Computed values

We ran r2SCAN+rVV10 on the reaction O-SnMe3* + H2O → O-SnMe2(OH)* + CH4 (co-reactant's ligand exchange; following O-H* + SnMe4 → O-SnMe3* + CH4; the grafted Sn is bonded to one O of the surface) on α-cristobalite SiO2(101) with 4.9 single silanols per nm² (1.63 nm² cell) and found that its d_Sn–O (newly formed bond, final state) is 2.00 angstrom. When BP on WSSe (Se-W-S from the bottom) in AbA Ca stacking (sites labeled bottom to top, uppercase for anions and lowercase for cations, strained to the same lattice parameter) is calculated with rev-vdW-DF2 with spin-orbit coupling (remark: not checked against measurements), the VB edge position at K relative to E_vac on the upper side is -5.329 eV, the contribution of layer 1 from the bottom to the valence band maximum is 20 %, the contribution of layer 2 from the bottom to the valence band maximum is 80 %, the K-point conduction-band minimum (CBM) measured from the upper-surface vacuum level is -4.378 eV, the fraction of the CBM state localized on layer 1 from the bottom is 6 % and the fraction of the CBM state localized on layer 2 from the bottom is 94 %. We ran rev-vdW-DF2//r2SCAN+rVV10 on the reaction Zr* + 4 F* + 3 HBr(g) → ZrFBr3(g) + 3 HF(g) at the added Zr atom (originally bonded to 6 F) on β-ZrF4(100) with one added ZrF4 unit (1.54 nm² surface cell) (remark: r2SCAN+rVV10 missed its lab check on which materials etch) and found that its ΔE_rxn per atom removed (overall reaction) is 2.00 eV. When a Si dangling bond (backed by two Si and one O) with added S near the interface of SiO2 on Si0.75Ge0.25(001) strained to Si (0.8 Å into the Si0.75Ge0.25 from interface 2) is calculated with HISS (remark: one site in one model; a lower structure may be missing; the passivant also bonds to other atoms; the same calculation in HSE06 missed its lab check), the E(+1/-1) − EV, with EV of Si0.75Ge0.25 is 0.59 eV.